* ZnMgO2 (space group P3m1), biaxially strained by +2% in the (0001) plane, cell otherwise fixed: DFT-LDA elastic strain energy 9.383 meV per atom, mean biaxial stress (tension positive) 6.256 GPa
* Ca3Cd2Cu2As4 (space group P-3m1), -0.75% biaxial strain in the (11-20) plane: PET-MAD-S 1.6+D3(BJ) (machine-learned potential) elastic strain energy 0.902 meV per atom, mean biaxial stress (tension positive) -0.927 GPa
* Hf2PtSe3STe2 (space group Cm), +2% biaxial strain in the (001) plane: rVV10 elastic strain energy 6.777 meV per atom, mean biaxial stress (tension positive) 2.042 GPa
* Mg3HgTe4 (space group Amm2), uniaxial strain ∥ [001]: -1%: SevenNet-l3i5+D3(BJ) (machine-learned potential) elastic strain energy 0.168 meV per atom, uniaxial stress σ (positive in tension) -0.161 GPa
* fluorite-type Sn2Pt, (110) in-plane biaxial strain of -2.4%: PET-OMAD-S (machine-learned potential) elastic strain energy 7.001 meV per atom, mean biaxial stress (tension positive) -2.186 GPa
* γ-TiCu (space group P4/nmm), +1.5% shear strain between [100] and [001]: PET-OMAD-S (machine-learned potential) elastic strain energy 0.925 meV per atom, τ_shear 1.418 GPa
* Li2O (space group Fm-3m), +4.5% uniaxial strain along [001]: PET-OMAD-S (machine-learned potential) elastic strain energy 9.904 meV per atom, uniaxial stress σ (positive in tension) 8.753 GPa
* AlGaInP3 (space group P3m1), biaxially strained by +1.5% in the (0001) plane, cell otherwise fixed: r²SCAN elastic strain energy 5.770 meV per atom, mean biaxial stress (tension positive) 2.771 GPa
* zinc-blende carborundum, (110) in-plane biaxial strain of +1.5%: GFN1-xTB (tight binding) elastic strain energy 7.184 meV per atom, mean biaxial stress (tension positive) 6.670 GPa
* TeSe2 (space group C2), uniaxial strain ∥ [010]: -1.6%: optB86b-vdW (remark: doubtful: it relaxed to a cell whose proportions differ from the given one's by over 8%) elastic strain energy 0.676 meV per atom, uniaxial stress σ (positive in tension) -0.459 GPa
* wurtzite zinc telluride, shear strain of +3.6% between the [11-20] and [0001] directions: r²SCAN elastic strain energy 2.413 meV per atom, τ_shear 0.745 GPa
* Ga2AsSb (space group P3m1), uniaxial strain ∥ [11-20]: +2.4%: DFT-LDA elastic strain energy 4.061 meV per atom, uniaxial stress σ (positive in tension) 2.206 GPa
* SnSi2Ge3 (space group Cm), +1% biaxial strain in the (001) plane: r²SCAN elastic strain energy 2.209 meV per atom, mean biaxial stress (tension positive) 1.478 GPa
* WOCl4 (space group I4), +0.5% biaxial strain in the (001) plane: r²SCAN+rVV10 elastic strain energy 0.091 meV per atom, mean biaxial stress (tension positive) 0.124 GPa
* cubic caesium cadmium chloride, (001) in-plane biaxial strain of +4.5%: BLYP elastic strain energy 18.26 meV per atom, mean biaxial stress (tension positive) 1.854 GPa
* chalcopyrite ZnSiSb2, (100) in-plane biaxial strain of +1%: optB88-vdW elastic strain energy 1.332 meV per atom, mean biaxial stress (tension positive) 0.763 GPa